Simulation summary

amorphous InGaZnO4 (cooled at 3 K/ps), 17 O atoms (those within 4 Å of the defect) at an O vacancy holding one H (charge -1; as H on metal; the missing O was bonded to 2 In and 1 Zn; nearest metals In at 1.8 Å, In at 1.8 Å, Zn at 2.0 Å, Ga at 3.0 Å and Ga at 3.4 Å) by r²SCAN (remark: not checked against measurements; a learned potential made the glass; metals trap two of the electrons, and in HSE06 such forms are almost never as stable as charge +1; without the cell's charged background, about 0.2 eV higher per unit of positive charge) → mean initial-state O 1s binding-energy shift (relative to the same atoms without the defect) -0.04 eV